At the r2SCAN+rVV10 and r2SCAN level, Ag2GeTe3 (Cmc21) shows an average high-frequency dielectric constant ε∞ of 13.60. According to r2SCAN+rVV10 and r2SCAN, GeTeSe (P1) has an average high-frequency dielectric constant ε∞ of 13.03. At the r2SCAN level, Cd2TeSe (P-4m2) shows an average high-frequency dielectric constant ε∞ of 7.10, an average static dielectric constant of 10.4, an average polar optical phonon (POP) energy of 23 meV and a mean phonon energy of 14 meV. According to r2SCAN, AgIn5Te4Se4 (P-42m) (remark: By 300 K the gap moves by over half of itself, which is too much for a theory of second order) has an average high-frequency dielectric constant ε∞ of 8.60, an average static dielectric constant of 12.2, an average polar optical phonon (POP) energy of 19 meV and a mean phonon energy of 15 meV. According to r2SCAN+rVV10 and r2SCAN, Ag2CdGeTe4 (I-4) has an average high-frequency dielectric constant ε∞ of 11.70. According to r2SCAN, calcium tungstate (CaWO4) (Cmc21) has an average high-frequency dielectric constant ε∞ of 4.72. In experiments on CaWO4 (scheelite, I41/a), the electronic permittivity is 3.65 (in the basal plane). At the r2SCAN+rVV10 and r2SCAN level, AsP3 (Cm) shows an average high-frequency dielectric constant ε∞ of 9.29. At the r2SCAN level, tetragonal tungsten trioxide (P4/ncc) shows an average high-frequency dielectric constant ε∞ of 5.89. As measured, WO3 (P21/c) has an electronic permittivity of 5 (300 K).